Compound & Space group & Case & Method & Net spin on the atom (in its Voronoi cell) [electrons] \\
\hline
diamond cubic Si & Fd-3m, #227 & complex of a substitutional Ge dopant and an interstitial C atom ($\mathrm{Ge_{Si}}$–$\mathrm{C_{i}}$), charge -1, spin 1/2, about Cs symmetry, nucleus: C with 3 Si at 1.76 to 1.80 Å, part of the defect, 1.76 Å from the atom with the most spin & PBEsol on HSE06 geometries & 0.010 \\